First-principles data

We ran r²SCAN+SOC on MnGeOSe (#129) and found that its orbital moment μL of Mn for spins parallel to the c axis is 0.013 μ_B and its orbital magnetic moment of manganese with spins along [110] is 0.008 μ_B. We ran r²SCAN+SOC on MnRh6Pt (#123) and found that its orbital moment μL of Mn for spins parallel to the c axis is 0.017 μ_B and its orbital magnetic moment of manganese with spins along [110] is 0.016 μ_B. When Cu2MnSnSe2S2 (#5) is calculated with r²SCAN+SOC, the orbital moment of Mn with magnetisation in the [0.55 0 1] direction is 0.011 μ_B and the orbital magnetic moment of manganese with spins along the b axis is 0.007 μ_B. When MgCoAs (Pnma) is calculated with r²SCAN+SOC, the orbital magnetic moment of cobalt with spins along the a axis is 0.047 μ_B and the orbital magnetic moment of cobalt with spins along the b axis is 0.047 μ_B. We ran r²SCAN+SOC on Hf2MnCo3 (P63/mmc) and found that its orbital moment μL of Hf for spins parallel to the c axis is -0.053 μ_B, its orbital moment μL of Mn for spins parallel to the c axis is -0.003 μ_B, its orbital magnetic moment of hafnium with spins along the a axis is -0.034 μ_B and its orbital magnetic moment of manganese with spins along the a axis is 0.014 μ_B. We ran r²SCAN+SOC on Cr3FeP4 (#6) and found that its orbital moment of Fe with magnetisation in the [0.54 0 1] direction is -0.001 μ_B. When NaCrHfS4 (#10) is calculated with r²SCAN+SOC, the orbital moment of Cr with magnetisation in the [1 0 −0.84] direction is -0.015 μ_B and the orbital magnetic moment of chromium with spins along the b axis is -0.015 μ_B. When MnPd2Pt5 (#139) is calculated with r²SCAN+SOC, the orbital moment μL of Mn for spins parallel to the c axis is 0.026 μ_B, the orbital moment μL of Pd for spins parallel to the c axis is 0.017 μ_B, the orbital magnetic moment of manganese with spins along [110] is 0.032 μ_B and the orbital magnetic moment of palladium with spins along [110] is 0.008 μ_B.